Calculated properties

Task: estimate the HSE06 ΔSCF on r2SCAN+rVV10 geometries result for an N atom (bonded to 2 C and Si, and to La of the surface; one of 2 alike) of intact adsorbed SiMe2(NMe2)2 on La₂O₃(0001) (hexagonal phase, clean surface) (adsorption density 0.83 nm⁻²) (remark: its lab check passed, but had no case like this; a little less sure, as it converged slowly).
Answer: N 1s binding energy (referenced to the vacuum level of the adsorbate-free surface, calibrated to one measured line) 402.09 eV

Task: estimate the rev-vdW-DF2 result for atomic S on the Si-terminated tetragonal WSi2(112) surface (1.2 S atoms/nm², most stable site).
Answer: height of S relative to the top atomic plane of the clean surface 0.98 Å, shortest S–Si distance 2.18 Å, shortest S–W distance 2.56 Å and AIM atomic charge q_S -1.12 e

Task: estimate the r²SCAN result for an In atom (bonded to 7 O; 3.99 Å from the defect) at interstitial H (charge -1; as H on metal; nearest metals In at 1.8 Å, In at 1.8 Å, Ga at 3.0 Å, Ga at 3.1 Å and In at 3.3 Å) in amorphous InGaO_x (In/Ga = 2/1) (remark: such values missed their lab check, which had only other elements; a learned potential made the glass; usually not the lowest form at this charge).
Answer: QCC C_Q for In-115 -146 MHz and asymmetry ηQ of the quadrupole coupling tensor 0.75

Task: estimate the r²SCAN result for substitutional Ti on the Ag site at the maximum of the generalized stacking fault energy (GSFE) curve for 1/6[112̄] slip on the (111) plane in Ag (Fm3̄m).
Answer: m_Ti at the fault-plane nearest site 1.39 μB and magnetic moment of Ti far from the fault 1.38 μB

Q: What does G0W0@ωB97X-D3(BJ)//ωB97X-D3(BJ) give for gaseous SiPh(OMe)3 (name: trimethoxy(phenyl)silane)?
A: The binding energy of occupied level 13 counted down from the HOMO, degenerate levels counted once is 15.2 eV, the binding energy of occupied level 14 counted down from the HOMO, degenerate levels counted once is 15.6 eV, the binding energy of occupied level 15 counted down from the HOMO, degenerate levels counted once is 15.9 eV, the binding energy of occupied level 16 counted down from the HOMO, degenerate levels counted once is 16.5 eV, the binding energy of occupied level 17 counted down from the HOMO, degenerate levels counted once is 17.2 eV and the binding energy of occupied level 18 counted down from the HOMO, degenerate levels counted once is 17.9 eV.

Task: estimate the r2SCAN+rVV10 result for the band of the C-C stretch of CH3 bonded to C (mixed with the symmetric N-C stretch of CH2 bonded to C and N; rock of CH3 bonded to C; the 2nd highest in wavenumber of 3 such; one mode per cell) at the reacting site after the step O-H* + SiMe3(NEt2) → O-SiMe2(NEt2)* + CH4 on α-cristobalite SiO2(101) with 4.9 single silanols per nm² (1.6 nm² cell) (remark: not checked against measurements; the product may have lower forms).
Answer: absolute IR intensity A per cell (E-field perpendicular to the surface) 6.0 km/mol

Task: estimate the HSE06 on r2SCAN geometries result for a Ga atom (bonded to 4 O at 1.80 to 1.92 Å) in amorphous GaZnO_x (Ga/Zn = 5/1) (quenched, defect-free, sample ID 5) (remark: such values missed their lab check; a learned potential made the glass).
Answer: ⁷¹Ga quadrupole coupling C_Q (eQV_zz/h) 19.1 MHz

Task: estimate the HSE06 on r2SCAN geometries result for a Zn atom (bonded to 4 O at 1.89 to 2.04 Å) in amorphous InZnO_x (In/Zn = 1/3) (quenched, defect-free, sample ID 6) (remark: such values missed their lab check; a learned potential made the glass).
Answer: ⁶⁷Zn quadrupole coupling constant (C_Q) 24.1 MHz